compound	space group	case	functional	remark	result
amorphous In-Ga-Zn oxide (In:Ga:Zn = 3:1:1)	-	O atom (of a hydroxyl; neighbours In at 2.14 Å (which has 6 O), In at 2.34 Å (6 O), In at 2.43 Å (5 O); H at 0.969 Å; 0.97 Å from the defect) at interstitial H (charge +1; as a hydroxyl; nearest metals In at 2.5 Å, In at 2.8 Å, In at 2.9 Å, In at 3.1 Å and In at 3.1 Å)	r2SCAN ΔSCF	a learned potential made the glass; without the cell's charged background, about 0.2 eV higher per unit of positive charge	O 1s XPS binding energy shift vs. the mean over O atoms in the defect-free film 1.93 eV
isolated neutral In–Ba atom pair	-	lowest electronic state found, unrestricted calculation	scalar-relativistic r2SCAN	-	expectation value of S² at a separation of 2.4 Å 3.76; expectation value of S² at a separation of 2.6 Å 3.76; expectation value of S² at a separation of 2.8 Å 3.76
reaction Pt(CO)₃(PH₃)(g) + e⁻ → Pt(CO)₂(PH₃)⁺(g) + CO(g) + 2e⁻	-	-	r2SCAN-D4//ωB97X-D3(BJ)	not checked against measurements	minimum energy thermochemically required for the reaction at 0 K 8.72 eV
gas-phase reaction InMe2(OtBu) → InMe2 + OtBu	-	-	PBE0-D3(BJ)	-	length of the In-O bond to the dissociating ligand before dissociation 2.007 Å; total WMBO to the leaving ligand 0.76; relaxed force constant of the cleaved bond, before cleavage 259 N/m; Bader charge of the leaving ligand in the reactant -0.68 e; electronic dissociation energy to unrelaxed fragments 345 kJ mol⁻¹
yttrium atom replacing tungsten in a free-standing 2H-WS₂ monolayer	-	-	dielectric-dependent range-separated hybrid r2SCAN	such values missed their lab check	E(+/0) - E_VBM 0.27 eV; E_CBM - E(+/0) 2.66 eV; (+1/0) charge transition level relative to the vacuum level -6.16 eV; E(0/−) - E_VBM 1.27 eV; E_CBM - E(0/−) 1.65 eV; (0/-1) charge transition level relative to the vacuum level -5.16 eV
monoclinic Sr₂Pt₂In	C2/c, No. 15	r2SCAN-optimized geometry with lattice parameters b < c < a	LAK + Boltzmann transport with a constant mean free path	the same calculation in r2SCAN missed its lab check	Hall carrier density at 295 K from the absolute value of the average Hall coefficient 4.39 ×10²² cm⁻³; Hall mobility per nm of mean free path at 295 K 0.340 cm²/Vs
gas-phase reaction ZnHCl → Zn + HCl	-	-	ωB97M(2)//PBE0-D3(BJ)	not checked against measurements; the program warned about an electronic state	one-step activation enthalpy at 298 K 298.0 kJ mol⁻¹
hexagonal WC (tungsten monocarbide)	P-6m2, No. 187	Ru diffusion by exchange with a vacancy, on the W sublattice, in a pair with one W vacancy	HSE06 on r2SCAN geometries	not checked against measurements; a hybrid on so coarse a k-mesh is unreliable in a metal; activation energies built on it missed their lab check	migration energy in the (001) plane 4.54 eV; maximum saddle-point energy of the dopant-moving jumps, with the lowest dopant–vacancy pair as zero 4.54 eV